Simulation summary

the reaction Ir(acac)3* → Ir(CH3C(O)CC(CH3)O)(acac)2* + H* on Ir(211) precovered with 5.5 NH per nm², 1.82 nm² cell, acac: acetylacetonate by rev-vdW-DF2 (remark: this method missed its lab check on clean surfaces' barriers; the layer rearranges into a higher form than its reference, and a lower one may exist; the search may have missed a lower arrangement of the layer) → energy barrier for the surface reaction from the adsorbed initial state 0.88 eV, coverage-induced shift of the transition-state energy from its clean-surface value, both relative to the gas phase 2.15 eV
thermal ALD of RhAl on Al/Rh-terminated RhAl(110) from Rh(Me-amd)(CO)2, then Al(CH3)2Cl, then H2, doses: 10 Pa for 2 s then 100 Pa for 10 s then 100 Pa for 10 s, with 5 s purges, Me-amd: N,N'-dimethylacetamidinate by a mean-field microkinetic model on rev-vdW-DF2 (worse than guessing on published processes) (remark: this model missed its lab check; growth from the precursor alone may be false; the precursor already loosens a ligand as it lands; the model has no sink for the precursor's carbon, so any that stays limits growth; unlimited, CVD-like growth from an endless supply of gas) → net Al GPC at 200 °C 450 atoms/nm², net Rh GPC at 200 °C 580 atoms/nm²
interstitial O in amorphous InGaZnO4 of low density (4.75 g/cm³), mean over sites by HSE06 (relaxed in HSE06) (remark: a learned potential made the glass; not checked against measurements; a lower hop is often missed) → lowest single-hop barrier (charge -2, the spare oxide ion moves on) 0.73 eV
antiparallel bilayer of MoGe2N4 in AbBcBbA CbBaBbC stacking, stacking order: bottom → top, anions: uppercase by HSE06 on r2SCAN+rVV10 geometries (remark: not checked against measurements) → computed electronic band gap 1.37 eV
Si (silicon), $\mathrm{Cu_{i}}$ center, charge 0, spin 1/2, about Td symmetry, nucleus: Si with 4 Si at 2.36 to 2.39 Å and 1 Cu at 2.71 Å, 2.71 Å from the atom with the most spin, mean of 6 alike by r2SCAN on HSE06 geometries (remark: probably depends on the cell's size) → atomic spin population (Voronoi partitioning) 0.010 electrons
amorphous ZrSiO4, one Kr atom, at one cell's bottleneck, in a ring of 1 Zr, 6 Si and 7 O atoms, centred 1.67 Å from the nearest atom of the undisturbed glass, closest contact Kr to O 2.67 Å by r2SCAN+rVV10 (remark: not checked against measurements; a learned potential made the glass) → E$_{a}$ for permeation (highest transition state on the easiest route through the glass vs. the free gas) 3.05 eV, migration energy E$_{m}$ (deepest site to the peak of the lowest-barrier path across the glass) 3.11 eV, ZPE correction to the permeation barrier 0.02 eV
amorphous In-Ga-Zn oxide (In:Ga:Zn = 3:2:1), In atom (bonded to 6 O; 3.47 Å from the defect) at interstitial H (charge -1; as a hydroxyl; nearest metals Ga at 2.6 Å, In at 2.7 Å, In at 2.8 Å, In at 3.0 Å and In at 3.4 Å) by HSE06 on r2SCAN geometries (remark: such values missed their lab check, which had only other elements; a learned potential made the glass; it may ionize in a larger cell; metals trap two of the electrons, and in HSE06 such forms are almost never as stable as charge +1) → nuclear quadrupole interaction constant C_Q(¹¹⁵In) -244 MHz
SiO$_{2}$(101) (α-cristobalite, 4.9 single silanols/nm²), band of the Si-O stretch of OH bonded to Si (mixed with the bend of OH bonded to Si; motion of the slab's own bonds; 5 modes per cell) at the reacting site before the step O-H* + SiH2I2 → O-SiH2I* + HI, simulation cell of 1.6 nm² by rev-vdW-DF2 → d$_{avg}$ of the bonds involved in the stretching mode 1.644 angstrom
breakup of surface-bound Ti(CH$_{3}$)Cl$_{3}$ into surface-bound Ti(CH$_{3}$)Cl$_{2}$ and Cl fragments on (021)-oriented, Si-terminated C49 TiSi$_{2}$ (crystal axes chosen so that a < c < b) by harmonic transition-state theory on rev-vdW-DF2 (remark: this method missed its lab check on barriers; an adsorbed state has a lower form, perhaps behind a barrier; DFT didn't follow the whole path) → log10 of the forward rate constant in s⁻¹ at 200 °C 10.9, log10 of the forward rate constant in s⁻¹ at 300 °C 11.1, log10 of the forward rate constant in s⁻¹ at 400 °C 11.3
rock salt Al0.67Sc0.33N with Zn on 2.08% of the cation sites and Ti on 2.08% of the cation sites, stress-free, one quasi-random Al30Sc16TiZnN48 cell by r2SCAN+rVV10 → effective coordination number of aluminum 5.8, average length of bonds to Al 2.070 angstrom, effective coordination number of scandium 5.9, average length of bonds to Sc 2.163 angstrom, effective coordination number of zinc 5.8, average length of bonds to Zn 2.167 angstrom
amorphous indium gallium zinc oxide with an atomic ratio of In:Ga:Zn = 2:3:1, Ga atom (bonded to 5 O; 3.85 Å from the defect) at an O vacancy holding one H (charge -1; as H on metal; the missing O was bonded to 1 In, 1 Ga and 1 Zn; nearest metals In at 1.8 Å, Zn at 2.1 Å, Ga at 2.3 Å, In at 3.2 Å and In at 3.3 Å) by r2SCAN meta-GGA (remark: not checked against measurements; a learned potential made the glass; it may ionize in a larger cell; metals trap two of the electrons, and in HSE06 such forms are almost never as stable as charge +1; includes a lasting rearrangement of the glass; without the cell's charged background, about 0.2 eV higher per unit of positive charge; with the core hole its sign may differ) → initial-state gallium 1s core-electron binding energy minus its mean value in the film without defects -0.06 eV, Ga 1s binding energy shift without final-state effects, relative to the same atom in the absence of the defect -0.08 eV
bare Ta(110), surface Ta atom (bonded to H and 10 Ta, and to C and Si of the adsorbate; 0.2 Å above the adsorbate-free surface's top heavy atom) beside the adsorbed product of the step SiHMe3 → SiMe3* + H*, coverage 0.81 per nm² by r2SCAN on r2SCAN+rVV10 geometries (remark: the product may have lower forms) → Bader charge on Ta in the ground state 0.17 e, QTAIM charge of Ta in the presence of the core hole, including the hole's charge -0.55 e